HSE06 ΔSCF on r2SCAN geometries run on monoclinic zirconium dioxide (P21/c, no. 14), Nb–La defect pair (Nb_Zr–La_Zr), charge 0, atom: O with 1 Nb at 1.94 Å and 2 Zr at 2.15 to 2.21 Å, 1.9 Å from the defect (remark: such values missed their lab check) finished: oxygen 1s core-electron binding energy minus its value at the same site in the defect-free lattice = 0.46 eV, O 1s core-level binding energy shift relative to the average over O sites in the perfect crystal = 0.21 eV
HSE06 run on rhombohedral LAO (R-3c, no. 167), H–Mg defect pair (H_i–Mg_Al), ground-state configuration in each charge state (remark: rough, as the host's stress is far from linear; not checked against measurements) finished: relaxation volume for q = +1, E_F at the VBM = 11.2 Å³, relaxation volume in charge state +1 with the Fermi level at the conduction band minimum = 9.7 Å³